Q: What does optB88-vdW give for Ti<sub>2</sub>HfSiO<sub>8</sub> in #10?
A: The electron effective mass is 1.09 mₑ.

Task: estimate the DFT (PBEsol) result for CdZnSe2 in P-4m2 (+1% biaxial strain in the (001) plane).
Answer: electron effective mass 0.07 mₑ

Task: estimate the DFT (PBEsol) result for fluorite calcium fluoride (-1% biaxial strain in the (001) plane).
Answer: electron effective mass 0.54 mₑ

Q: What does GLLB-SC give for HgCs<sub>2</sub>F<sub>4</sub> in #139 (at 2 GPa)?
A: The electron effective mass is 0.67 mₑ.

Q: What does r2SCAN meta-GGA give for GeO2 in Pccn (+4.5% biaxial strain in the (001) plane, other dimensions held)?
A: The electron effective mass is 0.37 mₑ.

Q: What does PW91 give for a freestanding sheet of ZnCdF<sub>4</sub> (+2.4% uniaxial strain along a shortest lattice vector)?
A: The electron effective mass is 0.56 mₑ.

Task: estimate the r2SCAN meta-GGA result for cubic perovskite lead metastannate.
Answer: electron effective mass 0.27 mₑ

Q: What does DFT-LDA give for SnGe<sub>3</sub>S<sub>4</sub> in #6 (remark: doubtful)?
A: The electron effective mass is 0.24 mₑ.

Q: What does DFT (PBEsol) give for zinc metatitanate (ZnTiO<sub>3</sub>) in #12?
A: The electron effective mass is 1.43 mₑ.

Task: estimate the DFT (PBE) result for sodium hydroxide (NaOH) in #57 (+1.5% biaxial strain in the (010) plane, other dimensions held).
Answer: electron effective mass 0.43 mₑ

Task: estimate the DFT (PBE) result for InSc<sub>5</sub>N<sub>6</sub> in #65 (+4.5% shear strain between [100] and [001]) (remark: doubtful: the gap is so narrow that the bands may be inverted).
Answer: electron effective mass 0.27 mₑ

Task: estimate the DFT (PBE) result for Ti<sub>2</sub>ZrPb<sub>3</sub>O<sub>9</sub> in #99 (+2% biaxial strain in the (001) plane, other dimensions held).
Answer: electron effective mass 0.88 mₑ

Task: estimate the vdW-DF-cx result for CsPbI3 in Pm-3m (on the lattice of CsPbBr3).
Answer: electron effective mass 0.08 mₑ

Q: What does DFT (PBE) give for scandium tantalate (ScTaO<sub>4</sub>) in #36 (remark: doubtful)?
A: The electron effective mass is 2.16 mₑ.

Task: estimate the DFT (PBE) result for InGaBi<sub>2</sub>S<sub>6</sub> in #187 (remark: doubtful: the gap is so narrow that the bands may be inverted).
Answer: electron effective mass 0.27 mₑ

Q: What does DFT (PBEsol) give for AlGa<sub>3</sub>N<sub>4</sub> in #156 (+1% biaxial strain in the (10-10) plane)?
A: The electron effective mass is 0.20 mₑ.